At the PBEsol+DMFT level, trigonal VSn3Se8 (vanadium tin selenide) (#164) shows a largest lasting moment of a d shell in the paramagnet of 1.454 μB, a largest instantaneous moment of a d shell of 2.158 μB and a mass enhancement of the quasiparticles of 2.438.

According to PBEsol+DMFT, Fe4Al3Ge (P4/mmm) has a largest lasting moment of a d shell in the paramagnet of 0.544 μB, a largest instantaneous moment of a d shell of 1.707 μB and a mass enhancement of the quasiparticles of 1.603.

At the PBEsol+DMFT level, Pd2FeCo (Imm2) (on the lattice of Mn2FeCo) shows a largest lasting moment of a d shell in the paramagnet of 2.277 μB and a largest instantaneous moment of a d shell of 2.586 μB.

At the PBEsol+DMFT level, FePSe (Immm) shows a largest lasting moment of a d shell in the paramagnet of 0.514 μB, a largest instantaneous moment of a d shell of 1.824 μB and a mass enhancement of the quasiparticles of 1.462.